kesterite-type Cu₂ZnSnS₄, N_S, in the growth environment that most promotes this defect by r²SCAN with HSE06 band edges → formation energy (E_F = E_g/2) 2.64 eV
ScInS2 (space group R-3m), interstitial Sc by r²SCAN with HSE06 band edges (remark: further charges may be stable) → ZPL energy for electron capture by the +3 charge state 0.53 eV, relaxation energy E_rel (electron capture, initial charge +3) 0.44 eV, mean phonon energy ħω for electron capture at q = +3 14 meV, lower bound on the Huang–Rhys factor S for electron capture in charge state +3 32.6, classical barrier height E_b for radiationless electron capture at defect charge +3 0.00 eV
Ag2NiGaF7 (space group Imma), (011) surface, ending in 2 F (out of 3 F) over F, from the bulk band edges by r²SCAN+U → IP 7.27 eV
Mg2B25 (space group P-4n2), (110) surface, ending in MgB2 over 2 B by DFT-r2SCAN → WF 3.94 eV
orthorhombic LaRhO₃, V_Rh by DFT-HSE06 → triple acceptor level (2-/3-) above E_v 0.43 eV, triple acceptor level (2-/3-) below E_c 1.70 eV
(011̄1) Fe₂Al surface (space group P3̄m1), outermost layer Fe, subsurface Al by DFT-r2SCAN → out-of-plane displacement of outer iron atoms (positive away from the slab centre) -0.12 Å
KMgP₃O₉ (space group P6̄c2), Cl_O, 12l Wyckoff site, x = 0.07, y = 0.41, z = 0.12, chemical potential limit most favouring the defect by r²SCAN with HSE06 band edges → formation energy (E_F = E_g/2) 1.85 eV
Ru₅Si₃ (space group Pbam), V_Ru⁰, 4g site at (0.16, 0.27, 0), under Ru-rich conditions by DFT-r2SCAN → formation enthalpy 1.28 eV